DFT results

harmonic transition-state theory on optB88-vdW//rev-vdW-DF2 predicts that *CHCCCH → *CHCCC + *H over Mo(110) (remark: the same calculation in rev-vdW-DF2 missed its lab check on barriers) has a log10 of the forward rate constant in s⁻¹ at 200 °C of 4.4, a log10 of the forward rate constant in s⁻¹ at 300 °C of 5.9, a log10 of the forward rate constant in s⁻¹ at 400 °C of 7.0, a log10 of the reverse rate constant in s⁻¹ at 300 °C, per site at unit coverages of 3.6 and a log10 of the fraction of gas-phase collisions with the surface that lead to reaction at 300 °C of 0.0.

harmonic transition-state theory on r2SCAN+rVV10//rev-vdW-DF2 gives C–C bond cleavage in star-shaped C4* to give CCC* + C* on the Ru(0001) surface (star-C4: three bare carbon atoms around a fourth) (remark: the same calculation in rev-vdW-DF2 missed its lab check on barriers) a log10 of the forward rate constant in s⁻¹ at 200 °C of 6.4, a log10 of the forward rate constant in s⁻¹ at 300 °C of 7.6, a log10 of the forward rate constant in s⁻¹ at 400 °C of 8.5 and a log10 of the reverse rate constant in s⁻¹ at 300 °C, per site at unit coverages of -0.5.

harmonic transition-state theory on r2SCAN+rVV10//rev-vdW-DF2 predicts that the elementary step N2H4* → NH2NH* + H* on NH-covered Rh(111) with 4.0 preadsorbed NH per nm² (1.01 nm² cell) (remark: the same calculation in rev-vdW-DF2 missed its lab check on clean surfaces' barriers; the slab's lower magnetic state isn't used) has a log10 of the forward rate constant in s⁻¹ at 200 °C of 5.5, a log10 of the forward rate constant in s⁻¹ at 300 °C of 6.7, a log10 of the forward rate constant in s⁻¹ at 400 °C of 7.5 and a log10 of the reverse rate constant in s⁻¹ at 300 °C, per site at unit coverages of 3.8.